Computed values

With HSE06, we obtain for CeAsSb [#129] a compression modulus of 84 GPa. Calculations on BiCsSe2 [R-3m] (on the lattice of SmCsSe2) with PET-OMat-S (machine-learned potential) yield a compression modulus of 33 GPa.